Computed values

Cobalt at an interstitial site in 4H-silicon carbide (4H polytype, charge 0, spin 1/2, about Cs symmetry, nucleus: Si with 4 C at 1.87 to 1.99 Å and 1 Co at 2.22 Å, 2.22 Å from the atom with the most spin, mean of 2 alike) was studied in r2SCAN on HSE06 geometries (remark: this charge is never the stable one), where its ∫(ρ↑ − ρ↓) dV over the atom's Voronoi cell equals 0.012 electrons.